In$_{4}$AsN$_{3}$ [P$\bar{4}$3m], uniaxially strained by +1.5% along [111]; r2SCANh (remark: doubtful: the k-mesh, or the interpolation on it, may be too coarse); computed E$_{g}$^dir: 0.245 eV